When Hf4Ni4Bi3Sb (space group Fmm2) is calculated with HSEsol (remark: doubtful: it includes the strain energy of another functional's geometry), the HfNiBi–HfNiSb mixing energy (Pmma endmembers as reference) is -1.706 meV atom⁻¹.

We ran HSE06 hybrid DFT on a neutral N interstitial in In3Ga5N8 (space group Pm) (32-atom cell) and found that its theoretical widest band gap in the vicinity of the Fermi level is 1.272 eV, its theoretical HOMO-LUMO gap is 1.272 eV, its net spin magnetic moment per cell is 1 μ_B and its maximum site-projected spin moment is 0.256 μ_B.

We ran DFT (PBEsol) on the (10-10) surface plane of BaIrGa2 (space group P6_3/mmc) (3.7 Å film) and found that its theoretical band gap is 0.00 eV.

When Cu4MnTe4 (space group I-42m) is calculated with PET-OMat-S (machine-learned potential), the compression modulus is 51 GPa.

When Hf3ZrCN3 (space group Pm-3m) is calculated with DFT (PBEsol), the near-Fermi-level density of states (DOS, window half-width ≈ 0.4 eV) is 0.281 states/eV per atom.

When a two-dimensional crystal of ordered GaSe0.5S0.5 (space group R3m) (1 layer) is calculated with rev-vdW-DF2, the directionally averaged hole effective mass (harmonic mean) is 2.991 m_0.

When BeSiP2 (space group I-42d) is calculated with DFT (PBEsol), the modulus of rigidity (Hill average) is 69.70 GPa, the E_Hill is 169.0 GPa, the elastic stiffness constant C11 is 166.3 GPa, the elastic stiffness constant C12 is 62.10 GPa, the elastic stiffness constant C13 is 63.85 GPa and the elastic stiffness constant C33 is 170.3 GPa.

When substitutional antimony on the tellurium site (next to 1 Ag and 2 In) in AgIn5Te8 (space group P-42m) (1 in 16) is calculated with DFT-LDA (remark: doubtful: it includes the strain energy of another functional's geometry), the substitution energy is 0.87 eV.

We ran DFT (PBEsol) on the (001) surface plane of orthorhombic yttrium chromite (5.2 Å film) (remark: not the ground state) and found that its maximum site-projected spin moment is 2.218 μ_B.

We ran r2SCAN meta-GGA on a neutral native titanium interstitial in Ti4CuSi4 (space group C2/m) (27-atom cell) and found that its near-Fermi-level density of states (DOS, window half-width ≈ 0.4 eV) is 0.487 states/eV per atom.

We ran PBEsol+DMFT on HfMoSn2Se8 (space group C2/m) and found that its theoretical band gap is 0.00 eV.

When the (110) surface plane of Ba2CdTeO6 (space group Fm-3m) (8.8 Å film) is calculated with HSE06 hybrid DFT, the valence band maximum below the vacuum level is 6.65 eV.

We ran DFT (PBEsol) on the (010) surface of CdZn3S3Se (space group Cm) (7.8 Å film) and found that its CBM depth below vacuum is 3.80 eV.

We ran r2SCAN+rVV10 on substitutional titanium on the copper site in stannite copper zinc germanium sulfide (1 in 10) (remark: doubtful: the moment doesn't fit the electron count, so bands are partly filled on this k-mesh) and found that its net spin magnetic moment per cell is 1.963 μ_B and its maximum site-projected spin moment is 1.254 μ_B.

We ran MS0 on a neutral niobium vacancy (next to 2 Nb and 6 Ta) in ordered Ta0.8125Nb0.1875 (space group Amm2) (32-atom cell) (remark: doubtful) and found that its near-Fermi-level density of states (DOS, window half-width ≈ 0.4 eV) is 1.214 states/eV per atom.

We ran SCAN+rVV10 on the (11-20) surface plane of Mg8LaSb6 (space group R-3) (8.1 Å film) and found that its near-Fermi-level density of states (DOS, window half-width ≈ 0.2 eV) is 0.298 states/eV per atom.